Computed values

- Si-site C at the coincidence heterointerface of CoSi₂(111) (Si termination) with Ru(0001), Γ = 1/0.86 atoms/nm², 7:13 interface supercell, twisted by 5.2°, Ru lattice strained 2% and 2%: RPBE (remark: the same calculation in r2SCAN missed its lab check; an idealized interface, with no sites tried inside the Ru; the conductor would break within itself first) Rice-Wang strengthening energy per solute atom (positive = strengthening, negative = embrittling), solute remaining on the Ru surface -0.72 eV
- S substituting for Si at the coincidence interface of tetragonal WSi2(110) with Si-terminated 3C-SiC(111), 1 solute per 0.71 nm², 4:9 surface unit cell match, twist angle 0.2°, SiC strain -1.7% and -2.5%: DFT (PBEsol) (remark: the same calculation in r2SCAN missed its lab check; an idealized interface, with no sites tried inside the SiC; includes a transfer of charge that parted faces wouldn't have) Rice-Wang embrittlement energy per solute atom, signed negative for embrittlers and positive for cohesion enhancers, solute ending up on the SiC fracture surface -0.91 eV
- C substituting for Si at the (011) twin boundary in C54 TiSi2, one solute atom per 1.13 nm², with a the shortest axis and c the longest: DFT (PBEsol) (remark: not checked against measurements; the fracture surfaces are metastable) Rice-Wang change in work of separation per solute atom, solute at its most stable site on either fracture surface (negative if embrittling) -2.00 eV
- interfacial O in the Mo(110)/Al₂O₃(0001) coincidence interface (alpha polymorph of Al₂O₃, Al-terminated), 1 solute per 0.77 nm², 11:4 surface unit cell match, twist angle 7.1°, Al₂O₃ strain 2.4% and -3.9%: DFT (PBEsol) (remark: the same calculation in r2SCAN missed its lab check; an idealized interface, with no sites tried inside the Al2O3; the cell's two interfaces act on each other across the thin layer) Rice-Wang strengthening energy per solute atom (positive = strengthening, negative = embrittling), solute remaining on the Mo surface 0.11 eV
- hcp Ru Σ13 (314̄0)[0001] symmetric tilt grain boundary containing F, 1 solute atom per 0.83 nm²: r2SCAN meta-GGA (remark: only its sign was checked against measurements; the host has moments that may be an artifact) Rice-Wang change in work of separation per solute atom, solute at its most stable site on either fracture surface (negative if embrittling) -3.76 eV, solute-induced change in work of separation, with the solute at its most stable site on either fracture surface -0.72 J/m²
- interstitial F at the WSi₂(110)/TaN(0001) coincidence interface (tetragonal WSi₂, Ta-terminated WC-type TaN), 1 solute per 0.71 nm², 4:9 surface unit cell match, twist angle 0.2°, TaN strain 3.1% and 2.3%: RPBE (remark: the same calculation in r2SCAN missed its lab check; an idealized interface, with no sites tried inside the TaN; the conductor would break within itself first) Rice-Wang embrittlement energy per solute atom, signed negative for embrittlers and positive for cohesion enhancers, solute ending up on the TaN fracture surface -3.70 eV
- Si-site As at the (101) twin boundary in NiSi (MnP structure type), 1 solute atom per 1.01 nm²: r2SCAN meta-GGA (remark: not checked against measurements; the fracture surfaces are metastable) Rice-Wang change in work of separation per solute atom, solute at its most stable site on either fracture surface (negative if embrittling) -1.16 eV, solute-induced change in work of separation, with the solute at its most stable site on either fracture surface -0.18 J/m², surface segregation energy from a substitutional site in bulk NiSi, solute at its most stable site on either fracture surface (negative if bound) -1.41 eV
- F at the Σ11 (113)[11̄0] symmetric tilt grain boundary of fcc Cu, 1 solute atom per 0.85 nm²: r2SCAN meta-GGA (remark: only its sign was checked against measurements) Rice-Wang change in work of separation per solute atom, solute at its most stable site on either fracture surface (negative if embrittling) -2.32 eV, solute-induced change in work of separation, with the solute at its most stable site on either fracture surface -0.44 J/m²
- H at the coincidence-site-lattice interface Ir(111)/bcc Ta(110), Γ = 1/0.77 atoms/nm², 6:5 interface supercell, twisted by 19.5°, Ta lattice strained 0.8% and -1.3%: DFT (PBEsol) (remark: the same calculation in r2SCAN missed its lab check; an idealized interface, with no sites tried inside the Ta; the conductor would break within itself first) Rice-Wang strengthening energy per solute atom (positive = strengthening, negative = embrittling), solute remaining on the Ta surface -0.73 eV
- S in place of an interfacial Al atom in the NiAl(110)/Ru(0001) coincidence cell, Γ = 1/0.93 atoms/nm², 8:15 interface supercell, twisted by 30°, Ru lattice strained -0.2% and -2.2%: DFT (PBEsol) (remark: the same calculation in r2SCAN missed its lab check; an idealized interface, with no sites tried inside the Ru; the conductor would break within itself first) Rice-Wang strengthening energy per solute atom (positive = strengthening, negative = embrittling), solute remaining on the Ru surface -1.47 eV
- Ru_Al at the Σ3 (111)[11̄0] STGB in CsCl-type NiAl, 1 solute atom per 0.57 nm²: RPBE (remark: not checked against measurements) Rice-Wang change in work of separation per solute atom, solute at its most stable site on either fracture surface (negative if embrittling) -0.26 eV
- CoSi₂(111)/3C-SiC(111) coincidence interface (Si/Si termination) containing interstitial N, 1 solute per 1.10 nm², 9:13 surface unit cell match, twist angle 13.9°, SiC strain 1.5% and 1.5%: DFT (PBEsol) (remark: the same calculation in r2SCAN missed its lab check; an idealized interface, with no sites tried inside the SiC; includes a transfer of charge that parted faces wouldn't have) Rice-Wang embrittlement energy per solute atom, signed negative for embrittlers and positive for cohesion enhancers, solute ending up on the SiC fracture surface -0.86 eV
- Cl substituting for Al at the Al₃Sc(111)/N-terminated WC-type TaN(0001) coincidence interface, 1 solute per 0.87 nm², 1:4 surface unit cell match, twist angle 0°, TaN strain -1.6% and -1.6%: DFT (PBEsol) (remark: the same calculation in r2SCAN missed its lab check; an idealized interface, with no sites tried inside the TaN; the fracture surfaces are metastable; the conductor would break within itself first) Rice-Wang embrittlement energy per solute atom, signed negative for embrittlers and positive for cohesion enhancers, solute ending up on the Al₃Sc fracture surface -2.06 eV
- fcc Rh symmetric tilt Σ5 (210)/[001] GB with Si solute, 1 solute atom per 0.81 nm²: DFT (PBEsol) (remark: only its sign in r2SCAN was checked against measurements) ΔW_sep per solute atom (Rice-Wang), as-cleaved solute site, negative for embrittlement 0.34 eV
- Mn at the coincidence interface between Cu(111) and bilayer graphene, interfacial area of 0.66 nm² per solute, 12:13 surface-cell matching, rotated 16.1°, strains of -1.5% and -1.5% applied to the graphene: rev-vdW-DF2 (remark: the same calculation in r2SCAN missed its lab check; an idealized interface, with no sites tried inside the graphene) Rice-Wang strengthening potency per solute atom for solute remaining on graphene after fracture (negative for an embrittler) 3.19 eV
- B substituting for Si at the coincidence interface of B20 CoSi(001) with Ti-terminated TiN(111), one solute atom per 1.15 nm², matched at 6:15 surface cells, rotated by 0°, TiN strained by 1.5% and -2.4%: r2SCAN meta-GGA (remark: this method missed its lab check; an idealized interface, with no sites tried inside the TiN; the host has moments that may be an artifact; the interface was relaxed in a higher electronic state; the conductor would break within itself first) Rice-Wang embrittlement energy per solute atom, signed negative for embrittlers and positive for cohesion enhancers, solute ending up on the CoSi fracture surface 0.95 eV, areal change in work of separation caused by the solute (negative if embrittling), solute on the CoSi fracture surface 0.13 J/m²
- Ti substituting for Si at the (112)[1-10] symmetric tilt grain boundary in C11b MoSi2, one solute atom per 0.82 nm²: DFT (PBEsol) (remark: not checked against measurements) Rice-Wang change in work of separation per solute atom, solute at its most stable site on either fracture surface (negative if embrittling) 0.24 eV
- NiAl(110) / cubic 3C-SiC(111) (Si-terminated) coincidence interface containing interstitial H, 1 solute per 1.16 nm², 10:14 surface unit cell match, twist angle 10.9°, SiC strain 1.4% and -0.6%: DFT (PBEsol) (remark: the same calculation in r2SCAN missed its lab check; an idealized interface, with no sites tried inside the SiC; includes a transfer of charge that parted faces wouldn't have) Rice-Wang embrittlement energy per solute atom, signed negative for embrittlers and positive for cohesion enhancers, solute ending up on the SiC fracture surface -1.52 eV
- silicon at the coherent heterophase boundary joining the (111) plane of rhodium to the (0001) plane of ruthenium, Γ = 1/0.75 atoms/nm², 1:1 interface supercell, twisted by 0°, Ru lattice strained -0.6% and -0.6%: DFT (PBEsol) (remark: the same calculation in r2SCAN missed its lab check; an idealized interface, with no sites tried inside the Ru; the conductor would break within itself first) Rice-Wang strengthening energy per solute atom (positive = strengthening, negative = embrittling), solute remaining on the Ru surface 0.51 eV
- C at the coincidence interface of Al(111) with Al2-terminated α-Al2O3(0001), 1 solute per 0.83 nm², 3:1 surface unit cell match, twist angle 30°, Al₂O₃ strain 2.8% and 2.8%: DFT (PBEsol) (remark: the same calculation in r2SCAN missed its lab check; an idealized interface, with no sites tried inside the Al2O3; the interface's composition is only metastable; a lower, rearranged form isn't counted; the fracture surfaces are metastable; the conductor would break within itself first) Rice-Wang strengthening energy per solute atom (positive = strengthening, negative = embrittling), solute remaining on the Al surface 0.36 eV
- interstitial C at the coincidence interface of NiAl(110) with bcc Ta(110), Γ = 1/0.70 atoms/nm², 2:3 interface supercell, twisted by 0°, Ta lattice strained 0.1% and 0.1%: r2SCAN meta-GGA (remark: this method missed its lab check; an idealized interface, with no sites tried inside the Ta; the conductor would break within itself first) Rice-Wang strengthening energy per solute atom (positive = strengthening, negative = embrittling), solute remaining on the Ta surface -0.73 eV, ΔW_sep (solute on the Ta fracture surface) -0.17 J/m²
- Al substituting for Si at the coincidence interface of Si-terminated CoSi2(111) with β-Si3N4(0001), one solute atom per 0.49 nm², matched at 4:1 surface cells, rotated by 0°, Si3N4 strained by -1.2% and -1.2%: r2SCAN meta-GGA (remark: this method missed its lab check; an idealized interface, with no sites tried inside the Si3N4; the fracture surfaces are metastable) Rice-Wang embrittlement energy per solute atom, signed negative for embrittlers and positive for cohesion enhancers, solute ending up on the CoSi₂ fracture surface 0.29 eV, areal change in work of separation caused by the solute (negative if embrittling), solute on the CoSi₂ fracture surface 0.09 J/m²
- Sb on the Si site at the Σ11 (113)[11̄0] symmetric tilt grain boundary in fluorite CoSi₂, 1 solute atom per 0.94 nm²: RPBE (remark: not checked against measurements; the fracture surfaces are metastable) ΔW_sep per solute atom (Rice-Wang), as-cleaved solute site, negative for embrittlement -0.96 eV
- P at the coincidence interface of Rh(111) with β-Si3N4(0001), one solute atom per 1.56 nm², matched at 25:3 surface cells, rotated by 30°, Si3N4 strained by 2% and 2%: RPBE (remark: the same calculation in r2SCAN missed its lab check; an idealized interface, with no sites tried inside the Si3N4; includes a transfer of charge that parted faces wouldn't have) Rice-Wang embrittlement energy per solute atom, signed negative for embrittlers and positive for cohesion enhancers, solute ending up on the Si₃N₄ fracture surface 1.83 eV
- interfacial Cl in the Mo(110)/N-TaN(0001) coincidence interface (N-terminated TaN, WC structure type), 1 solute per 1.05 nm², 15:14 surface unit cell match, twist angle 0.4°, TaN strain 1.4% and -0.7%: r2SCAN meta-GGA (remark: this method missed its lab check; an idealized interface, with no sites tried inside the TaN; the fracture surfaces are metastable; the host has moments that may be an artifact) Rice-Wang strengthening energy per solute atom (positive = strengthening, negative = embrittling), solute remaining on the Mo surface -5.20 eV, ΔW_sep (solute on the Mo fracture surface) -0.79 J/m²
- S at the Σ5 symmetric tilt grain boundary with [001] tilt axis and (210) GB plane in bcc Mo, 1 solute atom per 0.89 nm²: r2SCAN meta-GGA (remark: only its sign was checked against measurements) ΔW_sep per solute atom (Rice-Wang), as-cleaved solute site, negative for embrittlement -1.77 eV, change in work of separation per area, solute retained at the site exposed by cleavage -0.32 J/m²
- oxygen segregated at the Ir(111)∥TiN(001) coincidence interface, 1 solute per 1.02 nm², 16:11 surface unit cell match, twist angle 4.3°, TiN strain 3.6% and 0.3%: r2SCAN meta-GGA (remark: this method missed its lab check; an idealized interface, with no sites tried inside the TiN) Rice-Wang strengthening energy per solute atom (positive = strengthening, negative = embrittling), solute remaining on the Ir surface -1.17 eV, ΔW_sep (solute on the Ir fracture surface) -0.18 J/m²
- P on the Al site at the (101)[010] symmetric tilt grain boundary in θ-CuAl₂, 1 solute atom per 0.92 nm²: DFT (PBEsol) (remark: not checked against measurements; a lower structure of the clean boundary exists) ΔW_sep per solute atom (Rice-Wang), as-cleaved solute site, negative for embrittlement -0.32 eV
- interstitial O at the coincidence interface of tetragonal MoSi2(110) with Si-terminated 3C-SiC(111), one solute atom per 0.71 nm², matched at 4:9 surface cells, rotated by 0.1°, SiC strained by -2% and -2.3%: RPBE (remark: the same calculation in r2SCAN missed its lab check; an idealized interface, with no sites tried inside the SiC) Rice-Wang embrittlement energy per solute atom, signed negative for embrittlers and positive for cohesion enhancers, solute ending up on the MoSi₂ fracture surface -0.43 eV
- Ag at the coincidence interface of Cu(111) with Ru(0001), one solute atom per 0.72 nm², matched at 13:12 surface cells, rotated by 16.1°, Ru strained by -2.7% and -2.7%: DFT (PBEsol) (remark: the same calculation in r2SCAN missed its lab check; an idealized interface, with no sites tried inside the Ru; the conductor would break within itself first) Rice-Wang strengthening energy per solute atom (positive = strengthening, negative = embrittling), solute remaining on the Cu surface -0.51 eV
- Tl impurity at the Σ9 (221)[11̄0] symmetric tilt grain boundary in face-centered cubic Au, 1 solute atom per 0.77 nm²: RPBE (remark: only its sign in r2SCAN was checked against measurements) ΔW_sep per solute atom (Rice-Wang), as-cleaved solute site, negative for embrittlement -0.69 eV
- Cu in place of Al at the RuAl(110) / TiN(111) (Ti-terminated) coincidence interface, 1 solute per 1.64 nm², 13:21 surface unit cell match, twist angle 11.3°, TiN strain 1.7% and -1.2%: RPBE (remark: the same calculation in r2SCAN missed its lab check; an idealized interface, with no sites tried inside the TiN; the conductor would break within itself first) Rice-Wang embrittlement energy per solute atom, signed negative for embrittlers and positive for cohesion enhancers, solute ending up on the RuAl fracture surface 0.18 eV